{"compound": "BaPbCl4", "space_group": "P4/mmm, tetragonal", "method": "AM05", "atomic volume [Å^3/atom]": 30.5}
{"compound": "C32H22Br2O2", "space_group": "P-1, triclinic", "system": "pressure: 2 GPa", "method": "rVV10", "remark": "doubtful", "hole effective mass (harmonic mean over directions) [m₀]": 1.143}
{"compound": "IrAlO4", "space_group": "Pmmm, orthorhombic", "system": "ordering with Pmmm symmetry, 0% of pairs unlike", "method": "HSEsol", "remark": "doubtful: it includes the strain energy of another functional's geometry", "energy per atom referenced to the I41md atomic arrangement [meV/atom]": 124.3}
{"compound": "GeBrF3", "space_group": "Cmc2_1, orthorhombic", "system": "pressure: 3 GPa", "method": "r2SCAN+D3(BJ)", "remark": "doubtful", "hole effective mass (harmonic mean over directions) [m₀]": 2.265}
{"compound": "La6GdSe8", "space_group": "Fm-3m, cubic", "system": "biaxially strained by -2.4% in the (001) plane", "method": "HSE06", "atomic volume [Å^3/atom]": 28.3}
{"compound": "GaAl5P6", "space_group": "P31m, trigonal", "system": "[11-20] axis strained uniaxially by +1%", "method": "PBEsol", "a-axis lattice constant [Å]": 6.680, "cell parameter along the c axis [Å]": 6.327, "ρ_calc [g/cm^3]": 2.635, "average nearest-neighbour interatomic distance [Å]": 2.366, "shortest Ga nearest-neighbour distance [Å]": 2.362, "maximum distance from Ga to its first-shell neighbors [Å]": 2.369}
{"compound": "Li3AcAs2", "space_group": "P-3m1, trigonal", "method": "PBEsol", "atomic volume [Å^3/atom]": 19.9}
{"compound": "Fe2Co3Pd4", "space_group": "C2/m", "method": "PBEsol", "density of states within about 0.2 eV of the Fermi energy [states/eV per atom]": 0.927, "near-E_F spin polarization [%]": -70.58, "highest spin magnetic moment among all atomic sites [μB]": 2.948}